1. Au5Al (space group P-62m), (10-10) surface, 4.3 Å film: HSE12s theoretical bandgap 0.00 eV
2. CsCl2 (space group C2/m), (010) surface, 4.7 Å film: hybrid DFT (HSE06) theoretical bandgap 3.51 eV
3. tetragonal Ru4CoAl5(101) surface (space group P4/mmm, #123), thickness t = 11.6 Å: DFT-PBEsol theoretical bandgap 0.00 eV
4. tetragonal CdZnSi2As4 (space group I-4, #82): DFT-PBEsol theoretical bandgap 0.83 eV